With DFT (PBEsol), we obtain for B migration by the interstitial mechanism in HfSiO4 in I41/amd (path: the lowest for long-range travel along one line, charge -1) (remark: not checked against measurements) a migration barrier of 1.06 eV.

Calculations on diffusion of the interstitial C in bulk tetragonal WSi2 with DFT (r2SCAN) (remark: this method missed its lab check) yield a migration barrier of 0.88 eV.